{"compound": "amorphous SiO2 with 4.1 OH per nm²", "system": "band of the Si-O stretch of O bonded to Hf and Si (mixed with the symmetric Hf-O stretch of O bonded to Hf and Si; motion of the slab's own bonds; the highest in wavenumber of 3 such; one mode per cell) at the reacting site after the step O-H* + (O)2HfCl2* → (O)3HfCl* + HCl (earlier: HfCl4 binds at O-H and loses Cl as HCl, then the grafted group loses Cl as HCl to another O-H), 1.5 nm² cell", "method": "rev-vdW-DF2", "remark": "not checked against measurements; one small patch, and a learned potential made the glass; the product may have lower forms", "IR band intensity per simulation cell (electric field along the surface normal) [km/mol]": 370}